PtAgCuAl (Pmmm), -0.8% uniaxial strain along [010]
functional: SevenNet-l3i5 (machine-learned potential)
strain-induced change in total energy: 0.224 meV/atom
uniaxial stress (tension positive): -0.599 GPa

CrNbCN (R3m)
functional: PET-OMat-S (machine-learned potential)
volume: 10.1 Å^3/atom

PtNi3Ge4 (Pmc21), +4.5% uniaxial strain along [100]
functional: GGA-PBE
density of states within about 0.4 eV of the Fermi energy: 0.308 states/eV per atom

TaMoRu3Co3 (P4mm)
functional: MACE-MPA-0 (machine-learned potential)
remark: without LO-TO splitting
highest-frequency Γ mode without LO–TO splitting: 215 cm^-1